Crystal, Symmetry, Functional, Mean density of states in a window of roughly ±0.2 eV centred on EF [states/eV per atom], Shear modulus (VRH average) [GPa], Aggregate Young's modulus Y (VRH) [GPa], Stiffness matrix element C11 [GPa], Stiffness matrix element C12 [GPa], Stiffness matrix element C13 [GPa]
TiNb2Ru3, P4/mmm, DFT-PBEsol, 0.947, 76.99, 209.4, 360.2, 172.9, 212.1